Calculated properties

Q: What does DFT-LDA give for ordered In0.5Al0.5Sb(11-20) (space group R3m, no. 160) (t_film = 4.5 Å) (remark: doubtful: it includes the strain energy of another functional's geometry)?
A: The surface energy per unit area is 0.53 J/m2.

Q: What does DFT-LDA give for hcp lanthanum(10-10) (t_film = 9.5 Å) (remark: doubtful: it includes the strain energy of another functional's geometry)?
A: The surface energy per unit area is 0.90 J/m2.

Q: What does MACE-MPA-0 (machine-learned potential) give for La6LuO12Y (space group R-3, no. 148)?
A: The second-order elastic constant C44 is 44.05 GPa, the maximum zone-centre phonon frequency ω_max of the modelled cell is 530.0 cm⁻¹ and the formation energy referenced to the R-3 phases of La3YO6 and La3LuO6 is 4.886 meV/atom.

Q: What does GGA-PBE give for Ge3Mg2O12SnZn2 (space group R3, no. 146)?
A: The mean atomic volume is 10.6 Å³/atom.

Q: What does revTPSS give for the Ir(Ru) defect in NiRuSi2 (space group P4/mmm, no. 123) (1 out of 8)?
A: The electronic DOS in a window of about ±0.4 eV centered on the Fermi energy is 0.366 states/eV per atom.

Q: What does DFT-LDA give for a neutral C interstitial in ZrMoN2 (space group P-6m2) (32-atom cell, from the pure elements) (remark: doubtful: it includes the strain energy of another functional's geometry)?
A: The energy of formation is 1.32 eV.

Q: What does PBEsol+D3 give for β-silicon nitride(0001) (space group P63/m, no. 176) (t_film = 4.4 Å) (remark: doubtful: it includes the strain energy of another functional's geometry)?
A: The surface energy per unit area is 3.33 J/m2.
As measured, Si3N4 (phase not stated) has a mean surface energy of 1.8 J/m² (powder, clean, not oxidised).

Q: What does PET-OMat-S (machine-learned potential) give for MnNiZn2 (space group P4/mmm)?
A: The heat of formation is -0.11 eV per atom.